Computed values

compound	symmetry	theory	result
Cu5IrY6	Cmmm	r2SCAN	avg. Bader charge (Y) 1.54 e; avg. Bader charge (Ir) -2.39 e; avg. Bader charge (Cu) -1.38 e
Cl4CsFe	Pnma	r2SCAN+U+rVV10	avg. Bader charge (Cs) 0.90 e; avg. Bader charge (Fe) 1.61 e; avg. Bader charge (Cl) -0.63 e
PaPdSi	P3m1	r2SCAN	avg. Bader charge (Pa) 1.73 e; avg. Bader charge (Pd) -1.24 e; avg. Bader charge (Si) -0.49 e
PdSiV6	Pm-3	r2SCAN	avg. Bader charge (V) 0.55 e; avg. Bader charge (Pd) -1.85 e; avg. Bader charge (Si) -1.47 e
FeNbO6Ti	P42nm	r2SCAN+U	avg. Bader charge (Fe) 1.99 e; avg. Bader charge (Ti) 2.43 e; avg. Bader charge (Nb) 2.91 e; avg. Bader charge (O) -1.22 e
Co3Mn5O16	Cm	r2SCAN+U	avg. Bader charge (Co) 1.67 e; avg. Bader charge (Mn) 2.01 e; avg. Bader charge (O) -0.94 e
Sc5Ga2As2	Cmce	r2SCAN	avg. Bader charge (Sc) 1.52 e; avg. Bader charge (Ga) -1.89 e; avg. Bader charge (As) -1.90 e
Rb2CoPdO4	Amm2	r2SCAN+U	avg. Bader charge (Rb) 0.87 e; avg. Bader charge (Co) 1.50 e; avg. Bader charge (Pd) 0.84 e; avg. Bader charge (O) -1.02 e
O8PbPtS2	C2/m	r2SCAN	avg. Bader charge (Pb) 1.61 e; avg. Bader charge (Pt) 1.05 e; avg. Bader charge (S) 4.03 e; avg. Bader charge (O) -1.34 e
Cs3I9Zr2	P63/mmc	r2SCAN+rVV10	avg. Bader charge (Cs) 0.84 e; avg. Bader charge (Zr) 1.68 e; avg. Bader charge (I) -0.65 e
F6WZn	R-3	r2SCAN+U	avg. Bader charge (Zn) 1.57 e; avg. Bader charge (W) 2.78 e; avg. Bader charge (F) -0.73 e
AcAl3Zn	I4mm	r2SCAN	avg. Bader charge (Ac) 1.52 e; avg. Bader charge (Zn) -1.42 e; avg. Bader charge (Al) -0.03 e
MgRh2Y3	Ibam	r2SCAN	avg. Bader charge (Y) 1.49 e; avg. Bader charge (Mg) 1.14 e; avg. Bader charge (Rh) -2.80 e
ZrPdCuGa	F-43m	r2SCAN	avg. Bader charge (Zr) 1.61 e; avg. Bader charge (Pd) -1.13 e; avg. Bader charge (Cu) -0.45 e; avg. Bader charge (Ga) -0.03 e
EuO8P2Sn	C2/m	r2SCAN	avg. Bader charge (Eu) 1.73 e; avg. Bader charge (Sn) 2.72 e; avg. Bader charge (P) 3.88 e; avg. Bader charge (O) -1.53 e
CaInNY2	P4/mmm	r2SCAN	avg. Bader charge (Ca) 1.31 e; avg. Bader charge (Y) 1.59 e; avg. Bader charge (In) -2.46 e; avg. Bader charge (N) -2.04 e
F7Hg2Pa	Cc	r2SCAN+rVV10	avg. Bader charge (Hg) 0.79 e; avg. Bader charge (Pa) 3.32 e; avg. Bader charge (F) -0.70 e
CsKO3Pb	Cmcm	r2SCAN	avg. Bader charge (Cs) 0.85 e; avg. Bader charge (K) 0.84 e; avg. Bader charge (Pb) 1.94 e; avg. Bader charge (O) -1.21 e
Ba2Ag4AuGa3	P-4m2	r2SCAN	avg. Bader charge (Ba) 1.31 e; avg. Bader charge (Ag) -0.46 e; avg. Bader charge (Au) -0.68 e; avg. Bader charge (Ga) -0.03 e
K2Sc2US6	C2/m	r2SCAN+rVV10	avg. Bader charge (K) 0.82 e; avg. Bader charge (Sc) 1.88 e; avg. Bader charge (U) 2.13 e; avg. Bader charge (S) -1.26 e
CuMoTeO6	P-421m	r2SCAN+U+rVV10	avg. Bader charge (Cu) 1.32 e; avg. Bader charge (Mo) 2.76 e; avg. Bader charge (Te) 2.49 e; avg. Bader charge (O) -1.09 e
BaIrZn3	Pm-3m	r2SCAN	avg. Bader charge (Ba) 1.32 e; avg. Bader charge (Ir) -1.39 e; avg. Bader charge (Zn) 0.03 e
LaSc5	Cm	r2SCAN	avg. Bader charge (La) -0.40 e
Au3Ga5Sc2	Cmc21	r2SCAN	avg. Bader charge (Sc) 1.60 e; avg. Bader charge (Au) -1.46 e; avg. Bader charge (Ga) 0.24 e